Compound & Space group & Case & Theory & Remark & Result \\
\hline
Hf3NZr6 & No. 36 & - & HSE06 & - & DOS within ~0.4 eV of E_F 0.528 states/eV per atom \\
HfMo4Sc & No. 216 & Nb on the Mo site, 1 in every 16 substituted & BLYP & - & DOS within ~0.4 eV of E_F 0.895 states/eV per atom \\
GeIr4Sb3Sr2 & No. 115 & - & HSE06 & doubtful: the average over energy may be far from the value at the Fermi level itself, and can even change the other way & DOS within ~0.4 eV of E_F 0.383 states/eV per atom \\
AlNi2Ti & No. 194 & neutral Ti antisite on the Ni site, 32-atom supercell & LDA & - & DOS within ~0.4 eV of E_F 0.735 states/eV per atom \\
BrI5IrLi2 & No. 8 & - & rVV10 & - & DOS within ~0.4 eV of E_F 0.667 states/eV per atom; VRH shear modulus G 5.39 GPa; VRH Young's modulus 14.76 GPa; maximum zone-centre vibrational frequency of the computational cell 256.3 cm-1; energy relative to the composition-weighted average of Li2IrBr6 and Li2IrI6 in their P-31m forms -0.406 meV atom⁻¹; Poisson's ratio (Voigt–Reuss–Hill average) 0.369 \\
Y4Rh3Bi8 & P-4m2 & neutral Rh-on-Bi antisite (site 3 of 4), 30-atom cell & r2SCAN+SOC & - & DOS within ~0.4 eV of E_F 0.693 states/eV per atom \\
Co4Fe3 & No. 166 & Mn on the Co site (site 2 of 2), 1 in every 16 substituted & r2SCAN+rVV10 & - & DOS within ~0.4 eV of E_F 0.479 states/eV per atom; spin polarisation in the vicinity of the Fermi level -47.01 %; net spin magnetization integrated over the cell 65.52 μB; largest single-site spin moment (m_max) 3.281 μB \\
Pt2Au13 & P-1 & neutral Pt interstitial, 30-atom cell & TASK & - & DOS within ~0.4 eV of E_F 0.310 states/eV per atom \\
CoCrGe & No. 194 & As on the Ge site, 1 in every 12 substituted & HSE12s & doubtful: the run may have ended in a false, metastable or unconverged electronic or spin state & DOS within ~0.4 eV of E_F 0.288 states/eV per atom; spin polarisation in the vicinity of the Fermi level 4.44 %; net spin magnetization integrated over the cell 50.64 μB; largest single-site spin moment (m_max) 3.079 μB \\
Al2FeIr2PdTi2 & No. 115 & neutral Ti antisite on the Ir site (14-fold site), 32-atom supercell & mBEEF & - & DOS within ~0.4 eV of E_F 0.365 states/eV per atom; spin polarisation in the vicinity of the Fermi level 21.12 %; net spin magnetization integrated over the cell 4.679 μB; largest single-site spin moment (m_max) 1.689 μB \\
hexagonal zirconium monoxide & - & Ag on the Zr site (6-fold site), 1 in every 18 substituted & r2SCAN & - & DOS within ~0.4 eV of E_F 0.247 states/eV per atom \\
AlOSc3 & No. 221 & Zn on the Al site, 1 in every 8 substituted & optB88-vdW & - & DOS within ~0.4 eV of E_F 0.641 states/eV per atom \\
In3Pd2 & No. 164 & Pt on the Pd site, 1 in every 12 substituted & r2SCAN & - & DOS within ~0.4 eV of E_F 0.261 states/eV per atom \\
Cu3In & I4/mmm & - & SOGGA & - & DOS within ~0.4 eV of E_F 0.283 states/eV per atom \\
AlAs2BaO8 & No. 164 & - & r2SCAN & - & DOS within ~0.4 eV of E_F 0.563 states/eV per atom; VRH shear modulus G 32.68 GPa; VRH Young's modulus 85.71 GPa; elastic stiffness coefficient c11 173.7 GPa; elastic stiffness coefficient c12 90.07 GPa; elastic stiffness coefficient c13 33.98 GPa \\
AuCu I & - & Ge on the Au site, 12.5% Ge doping & WC & - & DOS within ~0.4 eV of E_F 0.298 states/eV per atom \\